BeTeO₄ (I4̄); MACE-MPA-0 (machine-learned potential); isotropic shear modulus μ (Hill approximation): 19.65 GPa; Hill Young's modulus E_H: 47.49 GPa; C11: 60.39 GPa; C12: -10.35 GPa; C13: 25.97 GPa; C33: 60.06 GPa